Computed values

According to PBEsol, FeNi(11-20) (R-3m) (8.7-Å-thick slab) has an avg. NN distance r_NN of 2.406 Å, a film thickness measured between the outermost atomic centers of 7.365 Å and a shortest interatomic distance d_min of 2.372 Å.
According to PBE, 2H delafossite AlCuO2(11-20) (4.3-Å-thick slab) has an avg. NN distance r_NN of 1.823 Å, a film thickness measured between the outermost atomic centers of 2.973 Å and a shortest interatomic distance d_min of 1.771 Å.